Computed values

Task: estimate the BEEF-vdW on rev-vdW-DF2 geometries result for an ordered monolayer of the carboxylic acid C11H5F17O2 (R-COOH → RCOO* + H*, R = 1H,1H,2H,2H-perfluorodecyl, H* on a surface anion) on bare (111)-oriented Cu₂O surface (coverage 2.15 molecules nm⁻², 2 per surface cell) (remark: not checked against measurements; a non-stoichiometric surface may be more stable; protons moved, so the layer isn't quite the equation's product; includes a rearrangement of the surface).
Answer: reaction energy per molecule (from the uncoated surface and the gas, negative if favourable) -2.05 eV

Q: What does rev-vdW-DF2 give for an ordered monolayer of the phosphonic acid C12H11O3P (R-PO(OH)2 → RPO3H* + ½ H2, R = biphenyl-4-yl) on bare Ru(0001) substrate (coverage 3.97 molecules nm⁻², 2 per surface cell) (remark: not checked against measurements)?
A: The reaction energy per molecule (from the uncoated surface and the gas, negative if favourable) is -2.67 eV, the reaction energy per area (from the uncoated surface and the gas, negative if favourable) is -10.6 eV/nm² and the work function of the uncoated surface is 5.36 eV.

Task: estimate the optB88-vdW on rev-vdW-DF2 geometries result for an ordered monolayer of the thiol C11H24S (R-SH → RS* + ½ H2, R = undecyl) on bare Cu(111) substrate (coverage 4.55 molecules nm⁻², 1 per surface cell) (remark: not checked against measurements; without the metal adatoms that real thiolates bind).
Answer: reaction energy per molecule (from the uncoated surface and the gas, negative if favourable) -2.33 eV

Q: What does rev-vdW-DF2 give for an ordered monolayer of the thiol C12H10S (R-SH → RS* + ½ H2, R = biphenyl-4-yl) on bare Au(111) (3.43 molecules per nm², 1 per cell) (remark: not checked against measurements; without the metal adatoms that real thiolates bind; without the herringbone reconstruction)?
A: The reaction energy per molecule (from the uncoated surface and the gas, negative if favourable) is -1.29 eV and the reaction energy per area (from the uncoated surface and the gas, negative if favourable) is -4.4 eV/nm².

Task: estimate the rev-vdW-DF2 result for an ordered monolayer of the thiol C2H6S (R-SH → RS* + ½ H2, R = ethyl) on bare Mo(110) (3.58 molecules per nm², 1 per cell) (remark: not checked against measurements).
Answer: reaction energy per molecule (from the uncoated surface and the gas, negative if favourable) -2.64 eV, reaction energy per area (from the uncoated surface and the gas, negative if favourable) -9.4 eV/nm² and work function of the uncoated surface 4.84 eV

Q: What does BEEF-vdW on rev-vdW-DF2 geometries give for an ordered monolayer of the silanetriol C2H8O3Si (O-H* + R-Si(OH)3 → O-Si(OH)2R* + H2O, R = ethyl) on hydroxylated α-Al₂O₃(0001) slab with 15.3 bridging OH per nm² of surface (coverage 3.41 molecules nm⁻², 2 per surface cell) (remark: not checked against measurements; the silanes aren't cross-linked)?
A: The reaction energy per molecule (from the uncoated surface and the gas, negative if favourable) is -0.21 eV.

Task: estimate the optB88-vdW on rev-vdW-DF2 geometries result for an ordered monolayer of the thiol C11H24OS (R-SH → RS* + H*, R = 11-hydroxyundecyl, H* on a surface anion) on pristine anatase TiO₂(101) (coverage 2.58 molecules nm⁻², 1 per surface cell) (remark: not checked against measurements; protons moved, so the layer isn't quite the equation's product).
Answer: reaction energy per molecule (from the uncoated surface and the gas, negative if favourable) -2.20 eV

Q: What does optB88-vdW on rev-vdW-DF2 geometries give for an ordered monolayer of the thiol C11H24OS (R-SH → RS* + H*, R = 11-hydroxyundecyl, H* on a surface anion) on (1̄11) face of bare monoclinic HfO₂ (coverage 4.58 molecules nm⁻², 2 per surface cell) (remark: not checked against measurements; protons moved, so the layer isn't quite the equation's product)?
A: The reaction energy per molecule (from the uncoated surface and the gas, negative if favourable) is -2.56 eV.

Q: What does BEEF-vdW on rev-vdW-DF2 geometries give for an ordered monolayer of the thiol C4H10S (R-SH → RS* + ½ H2, R = butyl) on bare Ag(111) substrate (coverage 4.63 molecules nm⁻², 1 per surface cell) (remark: not checked against measurements; without the metal adatoms that real thiolates bind)?
A: The reaction energy per molecule (from the uncoated surface and the gas, negative if favourable) is -0.50 eV.

Q: What does r2SCAN+rVV10 on rev-vdW-DF2 geometries give for an ordered monolayer of the thiol C6H5F9S (R-SH → RS* + ½ H2, R = 1H,1H,2H,2H-perfluorohexyl) on bare W(110) substrate (coverage 2.36 molecules nm⁻², 1 per surface cell) (remark: not checked against measurements)?
A: The reaction energy per molecule (from the uncoated surface and the gas, negative if favourable) is -3.15 eV and the work function of the uncoated surface is 5.01 eV.

Task: estimate the optB88-vdW on rev-vdW-DF2 geometries result for an ordered monolayer of the silanetriol C8H20O3Si (O-H* + R-Si(OH)3 → O-Si(OH)2R* + H2O, R = octyl) on α-cristobalite SiO₂(101) (4.9 single silanols/nm²) (coverage 4.9 molecules nm⁻², 2 per surface cell) (remark: not checked against measurements; the silanes aren't cross-linked).
Answer: reaction energy per molecule (from the uncoated surface and the gas, negative if favourable) -1.63 eV

Q: What does optB88-vdW on rev-vdW-DF2 geometries give for an ordered monolayer of the alkyne C20H38 (Si-H* + R-C≡CH → Si-CH=CHR*, R = octadecyl) on H:Si(100)-(2×1) with one Si–H bond per dimer atom (coverage 3.38 molecules nm⁻², 2 per surface cell) (remark: not checked against measurements)?
A: The reaction energy per molecule (from the uncoated surface and the gas, negative if favourable) is -4.11 eV.

Q: What does BEEF-vdW on rev-vdW-DF2 geometries give for an ordered monolayer of the alcohol C8H18O (R-OH → RO* + ½ H2, R = octyl) on bare Co(0001) substrate (coverage 5.44 molecules nm⁻², 2 per surface cell) (remark: not checked against measurements)?
A: The reaction energy per molecule (from the uncoated surface and the gas, negative if favourable) is -0.71 eV and the work function of the uncoated surface is 5.14 eV.

Task: estimate the rev-vdW-DF2 result for an ordered monolayer of the amine C4H11N (R-NH2 → RNH2*, R = butyl) on (001) face of bare monoclinic WO₃ (coverage 1.84 molecules nm⁻², 1 per surface cell) (remark: not checked against measurements).
Answer: reaction energy per molecule (from the uncoated surface and the gas, negative if favourable) -1.79 eV and reaction energy per area (from the uncoated surface and the gas, negative if favourable) -3.3 eV/nm²

Task: estimate the r2SCAN+rVV10 on rev-vdW-DF2 geometries result for an ordered monolayer of the sulfonic acid C12H26O3S (R-SO3H → RSO3* + H*, R = dodecyl, H* on a surface anion) on (1̄11) face of bare monoclinic ZrO₂ (coverage 2.25 molecules nm⁻², 1 per surface cell) (remark: not checked against measurements).
Answer: reaction energy per molecule (from the uncoated surface and the gas, negative if favourable) -4.19 eV